Calculated properties

Calculations on Sr5Pb3 [I4/mcm, tetragonal] with r2SCAN (remark: metallic, and in good metals electrons carry most of the heat) yield a Pugh's ratio B/G of 1.43, a longitudinal elastic wave velocity (vl) of 3.02 km s⁻¹, a speed of sound (transverse waves) of 1.82 km s⁻¹, a Debye-averaged speed of sound of 2.01 km s⁻¹, a Debye characteristic temperature of 176 K and an amorphous limit of the lattice thermal conductivity of 0.32 W/(m K). With r2SCAN + spin-orbit coupling, we obtain for RbCdAsCl6 [P312, trigonal] a r²SCAN energy gap with spin-orbit interaction of 3.72 eV. Calculations on Mn2FeAlC [P4/mmm, tetragonal] with r2SCAN yield an elastic stiffness C11 of 270 GPa, an elastic stiffness C12 of 47.3 GPa, an elastic stiffness C13 of 70.6 GPa, an elastic stiffness C33 of 319 GPa, an elastic stiffness C44 of 74.4 GPa and an elastic stiffness C66 of 56.3 GPa. Calculations on Ba8IrAgAu2 [P2/m, monoclinic] with r2SCAN yield a Ba 5d projected DOS at the Fermi level (states/eV per Ba atom) of 0.58, an Ir 5d projected DOS at the Fermi level (states/eV per Ir atom) of 0.11, an Ag 4d projected DOS at the Fermi level (states/eV per Ag atom) of 0.012 and an Au 5d projected DOS at the Fermi level (states/eV per Au atom) of 0.018.